Task: estimate the PBEsol result for Nb7W (space group I4/mmm).
Answer: density of states within about 0.2 eV of the Fermi energy 1.261 states/eV per atom, isotropic shear modulus μ (Hill approximation) 36.21 GPa, Young's modulus (Voigt–Reuss–Hill average) 102.3 GPa, C11 236.6 GPa, C12 200.1 GPa and C13 152.5 GPa

Task: estimate the vdW-DF-cx result for MgSn2Y3 (space group P4/mmm).
Answer: density of states within about 0.2 eV of the Fermi energy 0.685 states/eV per atom

Task: estimate the PBEsol result for Fe3GeSn (space group R-3m) (parallel spin alignment).
Answer: density of states within about 0.2 eV of the Fermi energy 0.593 states/eV per atom, spin polarization near the Fermi level 1.99 % and maximum local spin moment 1.948 Bohr magnetons

Task: estimate the PBEsol result for Ca2NbO4 (space group I4/mmm).
Answer: density of states within about 0.2 eV of the Fermi energy 0.375 states/eV per atom

Task: estimate the rev-vdW-DF2 result for RuCoCuAl (space group P4mm) (+6.75% shear strain between [001] and [110]).
Answer: density of states within about 0.2 eV of the Fermi energy 1.226 states/eV per atom, average electron speed at the Fermi level 2.503 10⁵ m/s, spin polarization near the Fermi level -36.23 % and maximum local spin moment 0.961 Bohr magnetons

Q: What does r2SCAN+rVV10 give for GaPtZr (space group P-62m)?
A: The density of states within about 0.2 eV of the Fermi energy is 0.234 states/eV per atom.

Q: What does HSE06 give for Bi5InSr2 (space group I4/mmm) (initial structure: Fmmm)?
A: The density of states within about 0.2 eV of the Fermi energy is 0.507 states/eV per atom and the relative total energy (I4/mmm phase taken as zero) is 0.00 meV/atom.

Q: What does PBEsol give for Cu2GeSb2Sr (space group P-3m1)?
A: The density of states within about 0.2 eV of the Fermi energy is 0.139 states/eV per atom.

Q: What does HSE12s give for Lu2O (space group P-3m1)?
A: The density of states within about 0.2 eV of the Fermi energy is 0.776 states/eV per atom and the average electron speed at the Fermi level is 4.068 10⁵ m/s.

Task: estimate the HSE06 result for Al2BeP2 (space group P63/mmc).
Answer: density of states within about 0.2 eV of the Fermi energy 0.054 states/eV per atom

Q: What does OFR2 give for MgNb2 (space group I4/mmm)?
A: The density of states within about 0.2 eV of the Fermi energy is 1.223 states/eV per atom and the average electron speed at the Fermi level is 2.982 10⁵ m/s.

Task: estimate the PBEsol result for FeV6W (space group Amm2) ((001)-plane biaxial strain: -0.5%).
Answer: density of states within about 0.2 eV of the Fermi energy 1.073 states/eV per atom, E(ε) − E(0) 0.537 meV/atom and half-trace of the in-plane stress tensor (compression negative) -1.306 GPa